Calculated properties

[PET-OMat-S (machine-learned potential)] CsBe2I5 (space group C2, monoclinic), bromine substituting for iodine (site 1 of 3), 1-in-20 replacement: substitutional energy = -0.64 eV
[r2SCAN meta-GGA] β-WP2, zinc substituting for tungsten, 1-in-12 replacement: substitutional energy = 2.84 eV
[GGA-PBEsol] NbRu3 (space group I4/mmm, tetragonal), iridium substituting for ruthenium (site 2 of 2), 1-in-24 replacement: substitutional energy = -0.78 eV
[TM] ZrS (space group P4/nmm), P substituting for S, 1 in 16 (remark: doubtful: it includes the strain energy of another functional's geometry): substitutional energy = 0.49 eV
[r2SCAN+rVV10] SrTiSi2O7 (space group Cmcm, orthorhombic), antimony substituting for silicon, 1-in-8 replacement: substitutional energy = 6.58 eV
[r2SCAN meta-GGA] AgCuAu2Sn2 (space group C2/m), Pd substituting for Ag, 1 in 6: substitutional energy = -0.82 eV
[vdW-DF-cx] Ni2Ge (space group P63/mmc), Co substituting for Ni (14-fold site), 1 in 24 (remark: doubtful: it includes the strain energy of another functional's geometry): substitutional energy = 0.24 eV
[rVV10] Pb3CdS4 (space group Imm2, orthorhombic), indium substituting for lead (5-fold site), 1-in-9 replacement: substitutional energy = 0.47 eV
[r2SCAN meta-GGA] Fe2CoSn3 (space group Cmmm, orthorhombic), platinum substituting for cobalt, 1-in-6 replacement: substitutional energy = -0.65 eV
[HSE06 hybrid DFT] Na5GaGe2 (space group P2_1/m, monoclinic), lead substituting for gallium, 1-in-4 replacement: substitutional energy = 1.07 eV
[SCAN+rVV10] CdHg2Te3 (space group Pmm2, orthorhombic), iodine substituting for tellurium (site 2 of 4), 1-in-12 replacement (remark: doubtful): substitutional energy = -0.08 eV
[MS-PBEl] CaLa2CSn (space group P2/m), In substituting for Sn, 1 in 6 (remark: doubtful: it includes the strain energy of another functional's geometry): substitutional energy = 1.02 eV
[MACE-MPA-0+D3(BJ) (machine-learned potential)] wurtzite-stannite Cu2CdGeS4, gold substituting for cadmium, 1-in-4 replacement: substitutional energy = 1.46 eV
[GGA-PBEsol] Ag4TeO4S (space group P2_13, cubic), gold substituting for silver (6-fold site), 1-in-16 replacement: substitutional energy = 0.35 eV
[HSE06 hybrid DFT] MgCd5Te6 (space group P2), Bi substituting for Cd (site 3 of 3), 1 in 10 (remark: doubtful: it includes the strain energy of another functional's geometry): substitutional energy = 2.57 eV
[optB88-vdW] ZrPdAl5 (space group P4/mmm), Ni substituting for Pd, 1 in 4 (remark: doubtful: it includes the strain energy of another functional's geometry): substitutional energy = 0.21 eV
[GGA-PBEsol] Ca3SiO (space group Pm-3m, cubic), bismuth substituting for silicon, 1-in-7 replacement: substitutional energy = -0.72 eV
[PET-MAD-S 1.6 (machine-learned potential)] ordered LaSe0.5S0.5 (space group P4/mmm, tetragonal), phosphorus substituting for sulfur, 1-in-8 replacement: substitutional energy = 0.92 eV
[PET-OMAD-S (machine-learned potential)] ScZrRh2 (space group Fm-3m, cubic), hafnium substituting for zirconium, 1-in-8 replacement: substitutional energy = -0.19 eV
[PET-MAD-S 1.6 (machine-learned potential)] Au3Ag (space group I4/mmm, tetragonal), indium substituting for gold (site 1 of 2), 1-in-24 replacement: substitutional energy = -0.46 eV
[HSE06 hybrid DFT] CV2 (space group P-3m1), Ag substituting for V, 1 in 18: substitutional energy = 3.95 eV
[r2SCAN meta-GGA] MgScTaO5 (space group Amm2, orthorhombic), sulfur substituting for oxygen (site 2 of 6), 1-in-30 replacement (remark: doubtful: the cell isn't fully relaxed): substitutional energy = 4.73 eV
[PET-OMat-S (machine-learned potential)] chalcopyrite AgGaSe2 (space group I-42d, tetragonal), ruthenium substituting for gallium, 1-in-10 replacement: substitutional energy = 2.67 eV
[HSE06 hybrid DFT] K2ScRuO6 (space group Fm-3m, cubic), lanthanum substituting for scandium, 1-in-4 replacement (remark: doubtful: it includes the strain energy of another functional's geometry): substitutional energy = 1.84 eV